Simulation summary

1. monoclinic YAgSe₂ (C2/m): r2SCAN mean distance from Ag to its 4 nearest neighbours 2.699 Å
2. Ag2PbSnS2Se2 (C2): r2SCAN mean distance from Ag to its 4 nearest neighbours 2.706 Å